Relaxed structures from a DFT study of a free-standing 1.25 nm thick (0001) film of Pd2Si (P-62m); 7 atomic layers, both faces Pd/Si-terminated and cut 1.75 Å above the next Pd/Si layer

They can include metastable forms, forms that only their symmetry keeps from distorting, and reference structures, such as a clean host or a free molecule. Many lattices were held, and may come from another functional.

A film (21 Pd and 11 Si atoms), relaxed in PBEsol:
32
Lattice="6.4791 0 0 3.2395 5.6111 0 0 0 25.5" pbc="T T F"
Pd 1.787 0 7.612
Pd 5.585 1.548 7.612
Pd 2.346 4.063 7.612
Si 3.24 1.87 7.89
Si 6.479 3.741 7.89
Si 0 0 9.213
Pd 3.959 0 9.308
Pd 1.26 2.182 9.308
Pd 4.5 3.429 9.308
Pd 1.714 0 11.009
Pd 5.622 1.485 11.009
Pd 2.382 4.127 11.009
Si 3.24 1.87 11.084
Si 6.479 3.741 11.084
Si 0 0 12.75
Pd 3.939 0 12.75
Pd 1.27 2.2 12.75
Pd 4.51 3.411 12.75
Si 3.24 1.87 14.416
Si 6.479 3.741 14.416
Pd 1.714 0 14.491
Pd 5.622 1.485 14.491
Pd 2.382 4.127 14.491
Pd 3.959 0 16.192
Pd 1.26 2.182 16.192
Pd 4.5 3.429 16.192
Si 0 0 16.287
Si 3.24 1.87 17.61
Si 6.479 3.741 17.61
Pd 1.787 0 17.888
Pd 5.585 1.548 17.888
Pd 2.346 4.063 17.888

A film (21 Pd and 11 Si atoms), relaxed in r2SCAN:
32
Lattice="6.4791 0 0 3.2395 5.6111 0 0 0 25.5" pbc="T T F"
Pd 1.791 0 7.518
Pd 5.584 1.551 7.518
Pd 2.344 4.06 7.518
Si 3.24 1.87 7.817
Si 6.479 3.741 7.817
Si 0 0 9.146
Pd 3.959 0 9.243
Pd 1.26 2.183 9.243
Pd 4.5 3.428 9.243
Pd 1.707 0 10.979
Pd 5.626 1.478 10.979
Si 3.24 1.87 11.049
Si 6.479 3.741 11.049
Pd 2.386 4.133 10.979
Si 0 0 12.75
Pd 3.931 0 12.75
Pd 1.274 2.207 12.75
Pd 4.514 3.404 12.75
Pd 1.707 0 14.521
Pd 5.626 1.478 14.521
Si 3.24 1.87 14.451
Si 6.479 3.741 14.451
Pd 2.386 4.133 14.521
Pd 3.959 0 16.257
Pd 1.26 2.183 16.257
Pd 4.5 3.428 16.257
Si 0 0 16.354
Si 3.24 1.87 17.683
Si 6.479 3.741 17.683
Pd 1.791 0 17.982
Pd 5.584 1.551 17.982
Pd 2.344 4.06 17.982
